formula; theory; remark; result
rhenium(0001) on tetragonal zirconia-structured hafnium oxide (101); r2SCAN+rVV10; this method failed a lab check: a work of adhesion's change between two substrates; "work of separation 1.51 J/m²; work of adhesion (at most twice the metal's surface energy) 1.51 J/m²; contact angle 122 degrees"
hafnium oxide (001) (Pbca) with a titanium trisulfide (001) (P2_1/m) overlayer; r2SCAN+rVV10; -; "work of separation 0.33 J/m²; shortest distance across 2.94 Å; interface dipole -0.42 eV"
calcium telluride (100) (Fm-3m) with a copper aluminum disulfide (110) (I-42d) overlayer; r2SCAN+rVV10; -; "work of separation 0.48 J/m²; shortest distance across 2.69 Å; interface dipole 1.11 eV"
Cu3Au(111) on ZrO2(100) (polar orthorhombic hafnia structure); r2SCAN+rVV10; this method failed a lab check: a work of adhesion's change between two substrates; "work of separation 0.74 J/m²; work of adhesion (at most twice the metal's surface energy) 0.74 J/m²; contact angle 123 degrees"
P63/mmc MgMoN2(10-10) on Pmc21 InGaN2(100) [wurtzite (11-20)]; r2SCAN+rVV10; -; "work of separation 1.56 J/m²; shortest distance across 1.88 Å; interface dipole -0.58 eV"
cesium sulfide (100) (Pnma) with an YPt2(100) (Fd-3m) overlayer; r2SCAN+rVV10; this method failed a lab check: work of separation; work of separation 1.00 J/m²
bilayer ZrTe3; r2SCAN+rVV10; this method failed a lab check: work of separation; work of separation 0.376 J/m²
rubidium chloride (100) (Fm-3m) with a barium ditelluride (112) (I4/mcm) overlayer; r2SCAN+rVV10; -; "work of separation 0.30 J/m²; shortest distance across 3.37 Å; interface dipole 0.99 eV"